At the r2SCAN with HSE06 band edges level, Zn-site Pd (PdZn) in zinc orthostannate (Zn2SnO4) in P4122, No. 91 (at the 4a Wyckoff position with 6 O nearest neighbours, average distance 2.13 Å) (remark: less sure for a partly filled d or f shell; the host's gap may be too narrow) shows a (+2/+1) level relative to the valence band maximum of 1.82 eV, a (+2/+1) level's depth below the conduction band minimum of 1.45 eV, a (+1/0) level relative to the valence band maximum of 2.79 eV and a (+1/0) level's depth below the conduction band minimum of 0.48 eV.